DFT results

elementary step Ti(CH3)Cl3(ads) + Al(ads) → Ti(CH3)Cl2(ads) + AlCl(ads) on the Al-terminated (110) surface of Al3Ti; rev-vdW-DF2; titanium-chlorine distance in the activated complex (bond being broken) 3.00 Å; dTS(Cl-Al), forming bond 2.51 Å; absolute value of the transition-state imaginary frequency, frozen slab 92 cm^-1; net Bader charge of the adsorbate at the transition state -1.59 e; zero-point energy correction to the forward activation energy -0.02 eV